Calculated properties

r²SCAN on HSE06 geometries gives F on O's site next to N on O's site in rutile GeO2 (space group P42/mnm) (charge +1, spin 1/2, about C2v symmetry, nucleus: N with 3 Ge at 1.89 to 1.97 Å, part of the defect and with the most spin) a ¹⁴N quadrupole coupling constant e²qQ/h of 3.27 MHz and an atomic spin population (Voronoi partitioning) of 0.870 electrons.
PBEsol on HSE06 geometries gives boron substituting for aluminum neighboring carbon substituting for nitrogen in wurtzite AlN (space group P63mc) (charge +2, spin 1/2, about Cs symmetry, nucleus: N with 1 B at 1.51 Å and 3 Al at 1.92 to 2.00 Å, 2.57 Å from the atom with the most spin, mean of 2 alike) (remark: the sign means little, as η is near 1) a ¹⁴N quadrupole coupling constant e²qQ/h of -1.14 MHz.
r²SCAN on HSE06 geometries gives boron substituting for silicon neighboring nitrogen substituting for oxygen in HfSiO4 (space group I41/amd) (charge +3, spin 1/2, about C1 symmetry, nucleus: N with 1 O at 1.17 Å, part of the defect and with the most spin) a ¹⁴N quadrupole coupling constant e²qQ/h of 6.89 MHz and an atomic spin population (Voronoi partitioning) of 0.702 electrons.
HSE06 hybrid DFT gives niobium substituting for hafnium neighboring interstitial nitrogen in monoclinic HfO2 (space group P21/c) (charge +1, spin 1/2, about C1 symmetry, nucleus: N with 1 O at 1.33 Å, 1 Nb at 2.09 Å and 2 Hf at 2.21 to 2.46 Å, part of the defect and with the most spin) (remark: this charge is never the stable one; the sign means little, as η is near 1) a ¹⁴N quadrupole coupling constant e²qQ/h of -4.33 MHz and a η of 0.92.
r²SCAN on HSE06 geometries predicts that nitrogen substituting for oxygen neighboring zinc substituting for indium in c-In2O3 (charge +2, spin 1, on the In site with 6 O at a mean 2.19 Å, about C1 symmetry, nucleus: N with 1 O at 1.26 Å and 1 Zn at 2.21 Å, part of the defect and with the most spin) has a ¹⁴N quadrupole coupling constant e²qQ/h of 2.11 MHz and an atomic spin population (Voronoi partitioning) of 1.192 electrons.
PBEsol on HSE06 geometries predicts that carbon substituting for oxygen neighboring nitrogen substituting for oxygen in ordered Hf0.5Zr0.5O2 (space group Pc) (polar orthorhombic phase, Hf and Zr in alternate (001) planes, charge 0, spin 1/2, on the O site with 2 Hf and 2 Zr at a mean 2.19 Å and the O site with 2 Hf and 2 Zr at a mean 2.19 Å, about C1 symmetry, nucleus: N with 1 C at 1.43 Å, 2 Zr at 2.15 to 2.17 Å and 2 Hf at 2.41 to 2.56 Å, part of the defect, 1.43 Å from the atom with the most spin) (remark: the sign means little, as η is near 1) has a ¹⁴N quadrupole coupling constant e²qQ/h of -2.51 MHz.